Computed values

r²SCAN gives HfCo₃ (02-21) [R-3m] a surface energy σ of 2.37 J/m2.
r²SCAN predicts that Nd₆Fe₂Ga (110) [Immm] has a surface energy σ of 0.87 J/m2.
r2SCAN+D4 predicts that La₄SbO₄I (021) [Cmmm] has a surface energy σ of 0.92 J/m2.
r²SCAN predicts that TaNb₇Mn₁₆Sn₈ (111) [Fm-3m] has a surface energy σ of 1.63 J/m2.
r²SCAN gives Hg₂XeF₆ (151) [Cmce] (remark: perhaps lowered by a distortion) a surface energy σ of 0.22 J/m2.
r²SCAN gives MoCo (014) [P2₁/m] a surface energy σ of 2.63 J/m2.
r²SCAN gives the (20-21) surface of TcOsB4 [P-6m2] a surface energy σ of 3.10 J/m2.
r²SCAN predicts that LiFeP₂O₇ (01-2) [P-1] (remark: perhaps lowered by a distortion) has a surface energy σ of 0.60 J/m2.